## α-cristobalite SiO2(101) with 4.9 single silanols per nm², band of the bend of OH bonded to Hf and Si (mixed with the bend of OH bonded to Si; motion of the slab's own bonds; the higher in wavenumber of 2 such; 2 modes per cell) at the reacting site before the step Hf-O-H* + HfCl4 → Hf-O-HfCl3* + HCl (earlier: HfCl4 binds at O-H and loses Cl as HCl, then H2O replaces the grafted group's Cl with OH, releasing HCl (three times)), 1.6 nm² cell
DFT (PBEsol) results
remark: not checked against measurements
IR intensity per cell from the dynamic dipole normal to the surface: 270 km/mol

## clean (2 × 1) Si(001) surface, band of the twist of SiH2 bonded to C and Si (one mode per cell) at the reacting site after the step Si2H6(g) → Si2H5* + H* (at the two atoms of one dimer (bare Si and bare C)), computational cell 2.4 nm² in area
DFT (PBEsol) results
remark: not checked against measurements; the product may have lower forms
IR intensity per cell from the dynamic dipole normal to the surface: 0.2 km/mol